First-principles data

Q: What does RPBE//rev-vdW-DF2 give for the reaction Ru(EtCp)(dmpd)(g) + 28 H2O(g) → Ru(s) + 14 CO2(g) + 38 H2(g) (dmpd: 2,4-dimethylpentadienyl) (remark: this method missed its lab check, putting depositions too far uphill)?
A: The electronic reaction energy ΔE_r is 12.12 eV, the Gibbs free energy of reaction at 200 °C and 1 bar partial pressure of each gas is -6.41 eV, the Gibbs free energy of reaction at 300 °C and 1 bar partial pressure of each gas is -8.87 eV and the Gibbs free energy of reaction at 400 °C and 1 bar partial pressure of each gas is -11.44 eV.

Q: What does optB88-vdW//rev-vdW-DF2 give for the reaction Mo((CH3)3CN)2(N(CH3)2)2(g) + 4 N2H4(g) → Mo(s) + 12 HCN(g) + 17 H2(g) (remark: this method missed its lab check, putting depositions too far uphill)?
A: The electronic reaction energy ΔE_r is 19.51 eV, the Gibbs free energy of reaction at 200 °C and 1 bar partial pressure of each gas is -0.74 eV, the Gibbs free energy of reaction at 300 °C and 1 bar partial pressure of each gas is -4.03 eV and the Gibbs free energy of reaction at 400 °C and 1 bar partial pressure of each gas is -7.36 eV.